formula	symmetry	system	theory	remark	result
ScAuIn5	P4/mmm, No. 123	neutral Sc-on-In antisite (12-fold site), 28-atom simulation cell	r²SCAN	-	average displacement of first-nearest-neighbor atoms away from the defect site -0.034 angstrom; largest displacement of a host atom 0.189 angstrom
BaCa2Zn2Ga2	R-3m, No. 166	-	HSE12	-	density of states within about 0.4 eV of the Fermi energy 0.297 states/eV per atom
SrAsH	P2_1/m, No. 11	Se-for-As substitution, 1 out of 16	PBEsol	doubtful	energy of substitution -0.5 eV
Y4AsP2Se	P2/m, No. 10	Te-for-Se substitution, 1 out of 4	SevenNet-l3i5 (machine-learned potential)	-	energy of substitution 1.2 eV
Sn2AsTe	R-3m, No. 166	(11-20) surface plane, thickness t = 8.4 Å	r²SCAN	-	mean distance to the closest neighbouring atom 2.807 angstrom; geometric slab thickness excluding atomic radii 6.955 angstrom; shortest interatomic contact 2.728 angstrom
NbRhCu4	F-43m	V substituting for Nb, 1 in 4	MACE-MPA-0 (machine-learned potential)	-	energy of substitution 0.9 eV
L12 PtNi3	-	Hf-for-Ni substitution, 1 out of 24	PBEsol	-	density of states within about 0.4 eV of the Fermi energy 1.496 states/eV per atom; electron spin polarization in an energy window around E_F -45.11 %; cell spin magnetic moment 15.47 Bohr magnetons; maximum atom-resolved spin moment 0.698 Bohr magnetons
MnIr3	I4/mmm	-	PBEsol	-	density of states within about 0.4 eV of the Fermi energy 0.898 states/eV per atom; maximum atom-resolved spin moment 2.463 Bohr magnetons
IrB3	P-6m2, No. 187	neutral vacant B site (4-fold site), 72-atom host supercell, Ir-rich regime	GAM	doubtful	formation enthalpy 1.2 eV
Sn3O4	P2_1/c, No. 14	two-dimensional structure, 1 ML	r2SCAN+D3(BJ)	-	ionisation energy 5.6 eV
Al	P31m, No. 157	Pb at a substitutional site (site 1 of 4), 1 out of 54	MVS	doubtful	density of states within about 0.4 eV of the Fermi energy 0.410 states/eV per atom
Zr5Ir3	P63/mcm	Ni substituting for Ir, 1 in 12	r²SCAN	-	lattice parameter a 8.040 angstrom; lattice parameter c 5.501 angstrom; mean dopant-site bond length (CN = 11) 2.916 angstrom; relative change in mean atomic volume -0.392 %